First-principles data

C in Fd-3m, interstitial N, charge 0, C2v symmetry, local vibrational mode: the highest of 2, mainly a stretch of C-N; HSE06 at r²SCAN's lattice; vibrational frequency in the harmonic approximation: 1896 1/cm
non-crystalline MgSiO3, reaction Si-O + HBr → Si-Br + H-O of one molecule with one Si-O bond, for a representative 1.73 Å bond between the Si under attack (bound to 4 O) and the leaving-group O (bound to 2 Si and 1 Mg, at 120° and 132° to the bond); r²SCAN on r²SCAN+rVV10 geometries (remark: the same calculation in r2SCAN+rVV10 missed its lab check on reaction energies; a learned potential made the glass; other bonds change too; the search is unsure in glasses with a metal; the molecule falls apart with no barrier); reaction energy ΔE referenced to the isolated molecule and the bare glass, negative if favorable: 1.76 eV